Computed values

- NbNi (P4/mmm): HSE06 hybrid DFT D(E) averaged from about 0.2 eV below to about 0.2 eV above E_F 0.667 states/eV per atom, avg. Fermi velocity v_F 5.904 10⁵ m/s, elastic stiffness coefficient c11 293.6 GPa, elastic stiffness coefficient c12 168.4 GPa, elastic stiffness coefficient c13 152.7 GPa, elastic stiffness coefficient c33 309.9 GPa
- CaPd2Sn (P4/mmm): HSE06 hybrid DFT D(E) averaged from about 0.2 eV below to about 0.2 eV above E_F 0.239 states/eV per atom, avg. Fermi velocity v_F 8.164 10⁵ m/s, isotropic shear modulus μ (Hill approximation) 25.03 GPa, modulus of elasticity (Hill average) 68.63 GPa, elastic stiffness coefficient c11 145.2 GPa, elastic stiffness coefficient c12 58.78 GPa
- Cu3Al (I4/mmm): r²SCAN+rVV10 D(E) averaged from about 0.2 eV below to about 0.2 eV above E_F 0.296 states/eV per atom, avg. Fermi velocity v_F 9.804 10⁵ m/s
- In₂C (P6₃/mmc): DFT (PBEsol) D(E) averaged from about 0.2 eV below to about 0.2 eV above E_F 0.105 states/eV per atom
- LaYCd₂ (Fm3̄m): DFT (PBEsol) D(E) averaged from about 0.2 eV below to about 0.2 eV above E_F 1.377 states/eV per atom, avg. Fermi velocity v_F 2.287 10⁵ m/s, isotropic shear modulus μ (Hill approximation) 19.79 GPa, modulus of elasticity (Hill average) 53.01 GPa, elastic stiffness coefficient c11 66.95 GPa, elastic stiffness coefficient c12 49.11 GPa
- MgScCu2 (P63/mmc), on the lattice of MgLaCu2: SG4 D(E) averaged from about 0.2 eV below to about 0.2 eV above E_F 0.858 states/eV per atom
- Y₃Au₂Ga (P4/mmm), +1.5% strain along [100], no Poisson relaxation: r2SCAN meta-GGA D(E) averaged from about 0.2 eV below to about 0.2 eV above E_F 0.529 states/eV per atom, elastic strain energy 2.107 meV atom⁻¹, uniaxial tensile stress (negative in compression) 1.716 GPa
- Sc₆SiGeC₂ (Fm3̄m), (001)-plane biaxial strain: -1.6%: HSE06 hybrid DFT D(E) averaged from about 0.2 eV below to about 0.2 eV above E_F 0.372 states/eV per atom, elastic strain energy 8.526 meV atom⁻¹, average in-plane stress (σ_xx + σ_yy)/2 (tensile > 0) -5.148 GPa
- iron diantimonide (FeSb₂) (I4/mcm): MS-B86bl D(E) averaged from about 0.2 eV below to about 0.2 eV above E_F 0.473 states/eV per atom, spin polarization around the Fermi energy -17.50 %, max. atomic spin moment m_s 2.539 Bohr magnetons
- SrCu₃Ga (I4mm): DFT-LDA D(E) averaged from about 0.2 eV below to about 0.2 eV above E_F 0.447 states/eV per atom
- Li₂BaMg₂Ga₂ (R3̄m), constrained to the Li₂BaMg₂Si₂ lattice: r2SCAN meta-GGA D(E) averaged from about 0.2 eV below to about 0.2 eV above E_F 0.647 states/eV per atom
- BaCu₂ (Fd3̄m), constrained to the BaPd₂ lattice: WC D(E) averaged from about 0.2 eV below to about 0.2 eV above E_F 0.357 states/eV per atom
- WTaMo4 (Cmmm): DFT-LDA D(E) averaged from about 0.2 eV below to about 0.2 eV above E_F 0.483 states/eV per atom
- TaCu₃Al₂ (P4/mmm): HSE06 hybrid DFT D(E) averaged from about 0.2 eV below to about 0.2 eV above E_F 0.212 states/eV per atom
- Y3CoAl3Si2 (P-62m): r²SCAN+rVV10 D(E) averaged from about 0.2 eV below to about 0.2 eV above E_F 0.261 states/eV per atom
- MoPt₂Co (P4/mmm): HSE06 hybrid DFT D(E) averaged from about 0.2 eV below to about 0.2 eV above E_F 0.303 states/eV per atom, spin polarization around the Fermi energy -0.68 %, max. atomic spin moment m_s 2.429 Bohr magnetons, polycrystalline Poisson's ratio ν (Hill average) 0.272, isotropic aggregate V_P 5.049 km s⁻¹, shear sound speed (polycrystalline) 2.826 km s⁻¹
- Ti6Ga2N (P-3m1): WC D(E) averaged from about 0.2 eV below to about 0.2 eV above E_F 1.078 states/eV per atom
- Ni₄AgSb (C2/m): DFT (PBEsol) D(E) averaged from about 0.2 eV below to about 0.2 eV above E_F 0.849 states/eV per atom
- hexagonal close-packed rhodium metal, P = 8 GPa: HSE06 hybrid DFT D(E) averaged from about 0.2 eV below to about 0.2 eV above E_F 1.264 states/eV per atom
- Al₅N₂As₃ (R3m): optB88-vdW D(E) averaged from about 0.2 eV below to about 0.2 eV above E_F 0.088 states/eV per atom
- Cu3Au-type Pt₃In: WC D(E) averaged from about 0.2 eV below to about 0.2 eV above E_F 0.771 states/eV per atom, avg. Fermi velocity v_F 3.885 10⁵ m/s
- VIr₃ (Pm3̄m), constrained to the TiIr₃ lattice: DFT (PBEsol) D(E) averaged from about 0.2 eV below to about 0.2 eV above E_F 0.582 states/eV per atom, avg. Fermi velocity v_F 4.570 10⁵ m/s, Drude plasma energy ħω_p averaged over directions 5.398 eV, (ρλ)_avg over directions 10.65 10⁻¹⁶ Ω m²
- Zr₆Ge₂Al (P6̄2m): DFT-LDA D(E) averaged from about 0.2 eV below to about 0.2 eV above E_F 1.114 states/eV per atom
- RuRhP (F4̄3m): DFT (PBEsol) D(E) averaged from about 0.2 eV below to about 0.2 eV above E_F 0.961 states/eV per atom, avg. Fermi velocity v_F 4.698 10⁵ m/s, isotropic shear modulus μ (Hill approximation) 80.19 GPa, modulus of elasticity (Hill average) 218.3 GPa, elastic stiffness coefficient c11 500.6 GPa, elastic stiffness coefficient c12 143.4 GPa
- scandium monotelluride (ScTe) (P6₃/mmc), P = 3 GPa: MS2 D(E) averaged from about 0.2 eV below to about 0.2 eV above E_F 0.505 states/eV per atom
- Sc₄NS₃ (Cmmm): HSE06 hybrid DFT D(E) averaged from about 0.2 eV below to about 0.2 eV above E_F 0.297 states/eV per atom, isotropic shear modulus μ (Hill approximation) 83.62 GPa, modulus of elasticity (Hill average) 204.0 GPa, polycrystalline Poisson's ratio ν (Hill average) 0.220, isotropic aggregate V_P 7.856 km s⁻¹, shear sound speed (polycrystalline) 4.708 km s⁻¹
- AlB2-type titanium diboride, (101̄0)-plane biaxial strain: -1.2%: rSCAN D(E) averaged from about 0.2 eV below to about 0.2 eV above E_F 0.125 states/eV per atom, elastic strain energy 4.585 meV atom⁻¹, average in-plane stress (σ_xx + σ_yy)/2 (tensile > 0) -7.771 GPa
- AlZr (P4/nmm): LAK D(E) averaged from about 0.2 eV below to about 0.2 eV above E_F 0.837 states/eV per atom, avg. Fermi velocity v_F 4.077 10⁵ m/s
- Au2Si (Cmcm): r²SCAN+rVV10 D(E) averaged from about 0.2 eV below to about 0.2 eV above E_F 0.197 states/eV per atom
- Y₂Ni₂Si (Immm), constrained to the Sc₂Ni₂Si lattice: r2SCAN meta-GGA D(E) averaged from about 0.2 eV below to about 0.2 eV above E_F 0.529 states/eV per atom, Drude plasma energy ħω_p averaged over directions 3.929 eV, (ρλ)_avg over directions 15.09 10⁻¹⁶ Ω m²
- Ba₂TaSnO₆ (P4/mmm), uniaxial [110] strain of +1.5%: HISS D(E) averaged from about 0.2 eV below to about 0.2 eV above E_F 0.082 states/eV per atom, elastic strain energy 2.325 meV atom⁻¹, uniaxial tensile stress (negative in compression) 3.565 GPa
- Y₄Sn₂N (I4/mmm): HSE06 hybrid DFT D(E) averaged from about 0.2 eV below to about 0.2 eV above E_F 0.726 states/eV per atom